DFT results

monolayer WSSe (Se side down) on Al(100) by r²SCAN+rVV10 => work of separation without relaxation 0.362 J m-2, interface distance d 3.41 Å, WF of the contact 4.40 eV, vacuum level shift on adding the 2D layer 0.660 eV
AuMo/a-HfO2 gate stack by DFT-r2SCAN (remark: a learned potential made the glass; this method failed a lab check: effective work function on HfO₂) => effective work function (EWF) 4.31 eV
Fe(110) on NaCl(001) (rock salt structure) by r²SCAN+rVV10 => interface spacing 2.79 Å
MgCu2 (110) [Fd-3m] with a Zr2Ni (211) [I4/mcm] overlayer by r²SCAN+rVV10 => work of separation (WoS) 3.24 J m-2, shortest interatomic distance across the interface 2.30 Å, contact potential difference Φ(Zr2Ni) − Φ(MgCu2) -0.202 eV
junction between Ge and Hg0.3125Cd0.0625Mg0.625S on Ge(110) by HSE06 + spin-orbit coupling (remark: this method failed a lab check: barrier for electrons) => conduction-band offset (Hg0.3125Cd0.0625Mg0.625S minus Ge) -0.396 eV
R-3m RbHoO2(0001) on P-3m1 MgCl2(0001) by r²SCAN+rVV10 with HSE06 band edges (remark: 4f levels left out) => valence-band offset (RbHoO2 minus MgCl2) 6.15 eV, conduction-band offset (RbHoO2 minus MgCl2) 4.22 eV
SrGeTeO6 (11-22) [P312] with a C (0001) [P63/mmc] overlayer by r²SCAN+rVV10 (remark: this method failed a lab check: work of separation) => work of separation (WoS) 0.240 J m-2
Hf4N3 (R-3m) by DFT-r2SCAN => highest Γ-point phonon frequency without LO–TO splitting 535 cm⁻¹
CdTe (100) [F-43m] with a NiMnSb (100) [F-43m] overlayer by r²SCAN+rVV10 (remark: this method failed a lab check: work of separation) => work of separation (WoS) 1.62 J m-2
P4/mmm MnPt(001) on P-43m Cu3NbS4(100) by r²SCAN+rVV10 (remark: this method failed a lab check: work of separation) => work of separation (WoS) 1.16 J m-2
Fd-3m Ge(110) on P-4m2 AlGaAs2(100) [zincblende (110)] by r²SCAN+rVV10 => work of separation (WoS) 2.14 J m-2, shortest interatomic distance across the interface 2.47 Å, interfacial dipole 0.284 eV
Au (111) [Fm-3m] on top of Lu2SiO5 (11-1) [C2/c] by r²SCAN+rVV10 with HSE06 band edges (remark: this method failed a lab check: a barrier's change between two metals on one substrate) => φBn 3.40 eV, φBp 3.11 eV
I4/mmm Ba2ZrO4(001) on C2/m Ga2O3(100) by r²SCAN+rVV10 with HSE06 band edges => valence-band offset (Ba2ZrO4 minus Ga2O3) 1.08 eV, conduction-band offset (Ba2ZrO4 minus Ga2O3) 1.52 eV
YAlO3 (100) [Pnma] with a CoSi (110) [P213] overlayer, fit 2 by r²SCAN+rVV10 => shortest interatomic distance across the interface 1.71 Å, interfacial dipole 1.26 eV
CdSe (10-10) [P63mc] with a BaMg2Bi2 (0001) [P-3m1] overlayer by r²SCAN+rVV10 => work of separation (WoS) 0.685 J m-2, shortest interatomic distance across the interface 2.58 Å, interfacial dipole -1.25 eV
NiAl(110) on LaAlO3(11−20) (rhombohedral perovskite structure) by r²SCAN+rVV10 => interface spacing 2.11 Å
MoSi2 (001) [I4/mmm] on top of SrSe (100) [Fm-3m] by r²SCAN+rVV10 with HSE06 band edges (remark: this method failed a lab check: a barrier's change between two metals on one substrate) => φBn 0.866 eV, φBp 2.07 eV
ZnS (111)B [F-43m] with a CaF2 (111) [Fm-3m] overlayer, fit 3 by r²SCAN+rVV10 => work of separation (WoS) 0.615 J m-2, shortest interatomic distance across the interface 1.92 Å, interfacial dipole -0.114 eV
LiBr (100) [Fm-3m] with an InGa3N4 (010) [Cm] [wurtzite (11-20)] overlayer by r²SCAN+rVV10 => work of separation (WoS) 1.20 J m-2, shortest interatomic distance across the interface 1.97 Å, interfacial dipole 0.457 eV
Cu (111)/K-terminated cubic perovskite-structured KMgF3 (001) interface by r²SCAN+rVV10 => interface spacing 3.14 Å
GeSb2Te4 (0001) [R-3m] with a PbBi2S4 (100) [Pnma] overlayer by r²SCAN+rVV10 => work of separation (WoS) 0.351 J m-2, shortest interatomic distance across the interface 3.36 Å, interfacial dipole 0.0103 eV
Al (100) [Fm-3m] on top of BiCuS2 (001) [Pnma] by r²SCAN+rVV10 with HSE06 band edges (remark: this method failed a lab check: a barrier's change between two metals on one substrate) => φBn 0.0297 eV, φBp 1.17 eV
AlInAs2 (100) [P-4m2] [zincblende (110)] with an Ag (110) [Fm-3m] overlayer by r²SCAN+rVV10 (remark: this method failed a lab check: work of separation) => work of separation (WoS) 1.28 J m-2
R-3m KYS2(0001) on Cmcm Ta3N5(001) by r²SCAN+rVV10 => work of separation (WoS) 0.729 J m-2, shortest interatomic distance across the interface 2.64 Å, interfacial dipole -3.34 eV